With r²SCAN, we obtain for RbW<sub>3</sub>Se<sub>3</sub> in #176 an E<sub>f</sub> of -0.63 eV per atom. Experimentally, CrCl2 (Pnnm) has a density of 2.95 g/cm³ (orthorhombic, X-ray density, X-ray powder diffraction). With r²SCAN+U+rVV10, we obtain for CrCl2 in Pnnm a crystallographic density D<sub>x</sub> of 3.03 g cm⁻³ and an energy above the lowest-energy combination of other phases of -78 meV atom⁻¹. Calculations on MgNiSi in #40 (NM calculation) with r²SCAN yield a volume of 13.3 Å³ per atom. Calculations on sodium tetrachloropalladate(II) (Na<sub>2</sub>PdCl<sub>4</sub>) in #123 with r²SCAN+rVV10 yield a magnetization M of 0.00 Bohr magnetons per atom. With HSE, we obtain for stannite copper magnesium tin sulfide a magnetization M of 0.00 Bohr magnetons per atom. Calculations on Ru2Se3S in P21 with r²SCAN+rVV10 yield a bulk modulus of 162 GPa. With r²SCAN+rVV10, we obtain for CsSnIBr<sub>2</sub> in #127 an E<sub>f</sub> of -1.25 eV per atom. Calculations on K<sub>2</sub>NiI<sub>6</sub> in #225 with r²SCAN+rVV10 yield a site magnetic moment (max.) of 0.54 μ_B, a spontaneous magnetization of 0.01 T and an absolute value of the spin polarization at E<sub>F</sub> of 34 %. Calculations on TlTaBr<sub>6</sub> in #216 with r²SCAN+rVV10 yield a crystallographic density D<sub>x</sub> of 5.26 g cm⁻³, an energy above the lowest-energy combination of other phases of 29 meV atom⁻¹ and a cohesion energy of 3.47 eV per atom. Calculations on La<sub>2</sub>AuRuO<sub>6</sub> in #58 with r²SCAN yield an E<sub>f</sub> of -2.22 eV per atom. With GGA-PBE, we obtain for Ni2Mn5O12 in C2/m a crystallographic density D<sub>x</sub> of 4.75 g cm⁻³ and a cohesion energy of 4.96 eV per atom. Calculations on Cs<sub>2</sub>KYbF<sub>6</sub> in #225 with r²SCAN yield a volume of 20.6 Å³ per atom. With GGA-PBE, we obtain for KGdO<sub>2</sub> in #166 a magnetization M of 0.00 Bohr magnetons per atom. With GGA-PBE, we obtain for Sc3Al(BO3)4 in R32 an E<sub>f</sub> of -2.82 eV per atom. Calculations on BaMo6S8 in R-3 with r²SCAN yield a site magnetic moment (max.) of 0.17 μ_B, a spontaneous magnetization of 0.07 T, an absolute value of the spin polarization at E<sub>F</sub> of 6 % and a lowest energy among non-FM spin configurations, referenced to FM of 9 meV per magnetic atom. Calculations on La<sub>6</sub>Ga<sub>2</sub>As<sub>7</sub> in #148 (NM calculation) with r²SCAN yield a crystallographic density D<sub>x</sub> of 5.99 g cm⁻³, a cohesion energy of 4.79 eV per atom and a total density of states (TDOS) at E<sub>F</sub> of 0.18 per eV per atom. With r²SCAN+rVV10, we obtain for Fe<sub>3</sub>(OH)Cl<sub>5</sub> in #157 a crystallographic density D<sub>x</sub> of 3.33 g cm⁻³, an energy above the lowest-energy combination of other phases of 5 meV atom⁻¹ and a cohesion energy of 3.82 eV per atom. Calculations on MgFeO<sub>3</sub> in #146 (element: Fe) with PBEsol+U+V (U and V by linear response) yield a PBEsol+U+V max. site moment of 3.84 μ_B. Calculations on MoPt<sub>2</sub>Si<sub>3</sub> in #26 with GGA-PBE yield a shear modulus μ of 93 GPa and an E-modulus of 240 GPa. Calculations on CaCu<sub>2</sub>TeBr<sub>2</sub> in #164 with HSEsol yield a computed lowest direct bandgap of 1.59 eV, a computed band gap including spin-orbit coupling of 0.39 eV, a crystallographic density D<sub>x</sub> of 4.71 g cm⁻³ and an energy above the lowest-energy combination of other phases of 4 meV atom⁻¹. With GGA-PBE, we obtain for HfVW in #74 a volume of 17.3 Å³ per atom. With r²SCAN+U, we obtain for K<sub>3</sub>Mo<sub>5</sub>O<sub>15</sub> in #127 a volume of 12.8 Å³ per atom. Calculations on MgCuP in #62 with GGA-PBE yield a volume of 15.0 Å³ per atom. Calculations on WNBr<sub>3</sub> in #113 with r²SCAN+rVV10 yield a shear modulus μ of 12 GPa and an E-modulus of 30 GPa.